First-principles data

We ran DFT (r2SCAN) on Sc3CoAu2 intermetallic (space group P4/mmm) and found that its d ln M/d ln V is 1.45 and its bulk modulus is 110 GPa.
We ran DFT (r2SCAN) on YCo3Sn2 intermetallic (space group P6/mmm) and found that its d ln M/d ln V is 1.13 and its bulk modulus is 112 GPa.
When chromium nitride (Cr3N2) (space group I4/mmm) is calculated with DFT (r2SCAN), the d ln M/d ln V is 1.00 and the bulk modulus is 186 GPa.
When FeCoGa2 intermetallic (space group P4/mmm) is calculated with DFT (r2SCAN), the d ln M/d ln V is 1.80 and the bulk modulus is 147 GPa.
We ran DFT (r2SCAN) on vanadium chromium silicide (V6CrSi) (space group Pm-3) and found that its d ln M/d ln V is 4.85 and its bulk modulus is 186 GPa.
We ran DFT (r2SCAN) on manganese cobalt germanide (Mn4Co11Ge5) (space group R-3m) and found that its d ln M/d ln V is 0.76 and its bulk modulus is 189 GPa.
When SrCaFeO4 (space group I4mm) is calculated with r2SCAN+U, the d ln M/d ln V is 0.22 and the bulk modulus is 134 GPa.
We ran DFT (r2SCAN) on α-dicobalt silicide and found that its d ln M/d ln V is 1.49 and its bulk modulus is 232 GPa.
We ran DFT (r2SCAN) on TiTaRhIr intermetallic (space group I-4m2) and found that its d ln M/d ln V is 4.73 and its bulk modulus is 246 GPa.
We ran DFT (r2SCAN) on HfZrCo2 (space group Fm-3m) and found that its d ln M/d ln V is 1.64 and its bulk modulus is 141 GPa.
We ran r2SCAN+rVV10 on Sc4Bi3 intermetallic (space group I-43d) and found that its d ln M/d ln V is 0.29 and its bulk modulus is 69.4 GPa.
We ran DFT (r2SCAN) on manganese silicide (Mn5Si) (space group Amm2) and found that its d ln M/d ln V is 0.95 and its bulk modulus is 90.9 GPa.
We ran DFT (r2SCAN) on palladium chromium sulfide (PdCrS2) (space group P6_3/mmc) and found that its d ln M/d ln V is 1.81 and its bulk modulus is 73.6 GPa.
When Nb5W4Mn (space group P4/mmm) is calculated with DFT (r2SCAN), the d ln M/d ln V is 4.26 and the bulk modulus is 198 GPa.
When Ti3Nb2Al3 (space group Immm) is calculated with DFT (r2SCAN), the d ln M/d ln V is 3.58 and the bulk modulus is 129 GPa.
When Y3MgFe intermetallic (space group C2/m) is calculated with DFT (r2SCAN), the d ln M/d ln V is 0.71 and the bulk modulus is 41.3 GPa.
When MnPS4 (space group C2/m) is calculated with r2SCAN+rVV10, the d ln M/d ln V is 0.42 and the bulk modulus is 29.1 GPa.
We ran DFT (r2SCAN) on Ba8GaSn2 intermetallic (space group C2/m) and found that its d ln M/d ln V is 0.43 and its bulk modulus is 15.8 GPa.
When scandium bismuth nitride (Sc4Bi2N) (space group I4/mmm) is calculated with DFT (r2SCAN), the d ln M/d ln V is 2.38 and the bulk modulus is 78.2 GPa.
When bismuth ruthenium oxide (Bi2RuO6) (space group P4_2/mnm) is calculated with DFT (r2SCAN), the d ln M/d ln V is 1.05 and the bulk modulus is 143 GPa.
We ran DFT (r2SCAN) on CoNi9Ga2 intermetallic (space group P4/mmm) and found that its d ln M/d ln V is 0.71 and its bulk modulus is 207 GPa.
We ran r2SCAN+U on Ba4Fe3O10 (space group I4/mmm) and found that its d ln M/d ln V is 0.21 and its bulk modulus is 121 GPa.
We ran DFT (r2SCAN) on NbFe4Ir intermetallic (space group F-43m) and found that its d ln M/d ln V is 1.06 and its bulk modulus is 197 GPa.
When Ba11Sr3 intermetallic (space group Immm) is calculated with DFT (r2SCAN), the d ln M/d ln V is -0.09 and the bulk modulus is 8.5 GPa.
We ran DFT (r2SCAN) on Sc4CoRh3 intermetallic (space group Pmmm) and found that its d ln M/d ln V is 2.06 and its bulk modulus is 135 GPa.
When Ti9In2Ga intermetallic (space group P4/mmm) is calculated with DFT (r2SCAN), the d ln M/d ln V is 0.93 and the bulk modulus is 101 GPa.
When MgCrAu6 intermetallic (space group P4/mmm) is calculated with DFT (r2SCAN), the d ln M/d ln V is 0.06 and the bulk modulus is 132 GPa.
When manganese nickel rhodium germanide (MnNiRhGe) (space group I-4m2) is calculated with DFT (r2SCAN), the d ln M/d ln V is 0.55 and the bulk modulus is 184 GPa.
When Fe3Co intermetallic (space group P-1) is calculated with DFT (r2SCAN), the d ln M/d ln V is 0.42 and the bulk modulus is 197 GPa.
We ran DFT (r2SCAN) on MgMnIr4Ga2 (space group P4/mmm) and found that its d ln M/d ln V is 0.61 and its bulk modulus is 222 GPa.
We ran DFT (r2SCAN) on TiCoIn intermetallic (space group P-62m) and found that its d ln M/d ln V is 2.58 and its bulk modulus is 129 GPa.
When hafnium iron silicide (Hf4Fe4Si7) (space group I4/mmm) is calculated with DFT (r2SCAN), the d ln M/d ln V is 2.82 and the bulk modulus is 169 GPa.